Calculated properties

crystal & space group & system & functional & distance between the Si-N neighbours that the load stretches most (at 0% tensile strain) [Å] & distance between the Si-N neighbours that the load stretches most (at 1% tensile strain) [Å] & distance between the Si-N neighbours that the load stretches most (at 2.5% tensile strain) [Å] & distance between the Si-N neighbours that the load stretches most (at 5% tensile strain) [Å] & distance between the Si-N neighbours that the load stretches most (at 7.5% tensile strain) [Å] & distance between the Si-N neighbours that the load stretches most (at 10% tensile strain) [Å] \\
\hline
hexagonal silicon nitride (Si$_3$N$_4$) & #176 & β-Si3N4-type structure, in tension along [10-10], other stresses relaxed & r2SCAN meta-GGA & 1.734 & 1.741 & 1.753 & 1.775 & 1.800 & 1.828 \\